Simulation summary

Calculations on Zn4CdO5 in I-4 with LDA (remark: doubtful: it includes the strain energy of another functional's geometry) yield a formation energy of -1.57 eV per atom.
Calculations on BiSb in R3m with PBEsol yield a volume of 32.4 Å³ per atom.
Calculations on the (10-10) surface of Fe3Al2Si in P63/mmc (4.1 Å film) with PBEsol+DMFT yield a largest lasting moment of a d shell in the paramagnet of 1.806 μB, a largest instantaneous moment of a d shell of 2.285 μB and a mass enhancement of the quasiparticles of 4.077.
With r²SCAN+D4, we obtain for CuF3 in C2/m a net magnetic moment of 0.50 μB per atom.
Calculations on an isolated sheet of PtHfSe3Te in Cm (2L) with r2SCAN (remark: doubtful: the gap is so narrow that the bands may be crossed or inverted) yield a calculated smallest direct gap of 0.337 eV.
With rev-vdW-DF2, we obtain for MoOICl3 in P1 a volume of 24.9 Å³ per atom.
With r²SCAN+rVV10, we obtain for GaBN2 in Amm2 (remark: doubtful: the cell and its end members may not have kept one structure) an energy of mixing from BN and GaN in the P-6m2 structure of 191.8 meV/atom.
Calculations on Cu2Ag3(101) surface in P4/nmm (11.2 Å thick film) with HSE12 yield a work function of 4.11 eV.
With HISS, we obtain for CoZr2Ge(010) surface in P21/m (11.2 Å thick film) a calculated band gap of 0.00 eV.
Calculations on CdCoMnSi(110) surface in P4mm (3.9 Å thick film) with PBEsol yield a density of states within about 0.2 eV of the Fermi level of 1.118 states/eV per atom, a spin polarisation near the Fermi level of -52.52 % and a largest spin moment on one atom of 3.107 μB.
Calculations on a Pd_Pt center (site 2 of 2) in Pt2IrLa3 in C2/m (1 in every 12 substituted) with r2SCAN yield a lattice constant a of 13.91 Å, a lattice constant b of 4.595 Å, a lattice constant c of 9.815 Å, a mean distance from the doped site to its 8 nearest neighbours of 2.992 Å and a change in volume per atom of 0.065 %.
With AM05, we obtain for FeYSi(100) surface in P4/nmm (12.0 Å thick film) a density of states within about 0.2 eV of the Fermi level of 0.931 states/eV per atom, a spin polarisation near the Fermi level of -33.22 % and a largest spin moment on one atom of 1.456 μB.
Calculations on CdSe(001) surface in P42/mnm (10.8 Å thick film) with LDA (remark: doubtful: it includes the strain energy of another functional's geometry) yield a surface energy of 0.42 J/m².
Calculations on an As_Se center (site 3 of 5) in Sn2Hf2S3Se5 in P3m1 (1 in every 15 substituted) with rVV10 yield a calculated gap between filled and empty levels of 0.000 eV.
Calculations on Sr4Ta2PN5 in P1 (middle pair) with HSE06 yield a calculated widest gap near the Fermi level of 2.438 eV, a calculated gap between filled and empty levels of 2.438 eV and an interaction energy of the pair (negative for attraction) of -0.597 eV.
Calculations on Sn3PtRu2Mg3(10-10) surface in P-62m (12.9 Å thick film) with r2SCAN yield a mean distance to the nearest neighbour of 2.672 Å, a distance between the film's outermost nuclei of 11.56 Å and a shortest distance between two atoms of 2.625 Å.
Calculations on a Hf_La center (next to 6 La, 2 Mg and 6 Zn) in Zn3La4Mg in Pmmm (1 in every 16 substituted) with vdW-DF3-opt1 yield a density of states within about 0.4 eV of the Fermi level of 0.956 states/eV per atom.
Calculations on Ru3V in P63/mmc with r2SCAN yield a formation energy of -0.12 eV per atom.
With MACE-MPA-0 (machine-learned potential), we obtain for PtZrSi2(001) surface in Cmcm (7.8 Å thick film) a surface energy of 1.50 J/m².
With r2SCAN, we obtain for CdPb5S6(010) surface in C2/m (12.3 Å thick film) an electron affinity of 3.15 eV.
Calculations on Fe2Y2CSi2 in C2/m with PBEsol yield a formation energy of -0.79 eV per atom.
With r2SCAN, we obtain for Al7Ta6(10-11) surface in R-3m (13.1 Å thick film) a mean distance to the nearest neighbour of 2.640 Å, a distance between the film's outermost nuclei of 12.74 Å and a shortest distance between two atoms of 2.463 Å.
With TASK, we obtain for YMg2Sr(110) surface in P4/mmm (11.1 Å thick film) a density of states within about 0.2 eV of the Fermi level of 0.727 states/eV per atom.
Calculations on an O_i× center in Mo3TiSe7Te in P1 (24 atoms per supercell) with r2SCAN (remark: doubtful: the average over energy may be far from the value at the Fermi level itself, and can even change the other way) yield a density of states within about 0.4 eV of the Fermi level of 0.156 states/eV per atom.
Calculations on Fe3AlSi2 in P4/mmm with r2SCAN yield a lattice constant a of 2.758 Å, a lattice constant c of 8.313 Å, a density of 6.584 g/cm³, a mean distance to the nearest neighbour of 2.361 Å and a shortest distance between two atoms of 2.328 Å.
With r²SCAN+SOC, we obtain for Ir2Ca3Ge4(010) surface in C2/m (4.3 Å thick film) (remark: doubtful: it includes the strain energy of another functional's geometry) a surface energy of 1.06 J/m².
With optPBE-vdW, we obtain for Zn2AuNi3(110) surface in P4/mmm (4.0 Å thick film) (remark: doubtful: it includes the strain energy of another functional's geometry) a surface energy of 1.30 J/m².
Calculations on VCrRbCl6(11-20) surface in P312 (6.2 Å thick film) with HSE12s yield an electron affinity of 4.45 eV.
With PBEsol, we obtain for an In_Pb center in K2H6PbO6 in R-3 (1 in every 4 substituted) (remark: doubtful: the cell isn't fully relaxed) a net spin moment of the cell of 1 μB and a largest spin moment on one atom of 0.055 μB.
With r2SCAN, we obtain for Mo3TaNb12 in Amm2 a density of 9.418 g/cm³, a mean distance to the nearest neighbour of 2.815 Å, a lattice constant a of 6.543 Å, a lattice constant b of 6.540 Å, a lattice constant c of 13.05 Å and a mean distance from Mo to its 8 nearest neighbours of 2.820 Å.
Calculations on a Sc_Ti center in NbTaTi in P3m1 (1 in every 9 substituted) with r2SCAN yield a density of states within about 0.4 eV of the Fermi level of 1.336 states/eV per atom.
With r2SCAN, we obtain for NiCoW2(010) surface in C2/m (6.9 Å thick film) (remark: doubtful) a work function of 4.09 eV.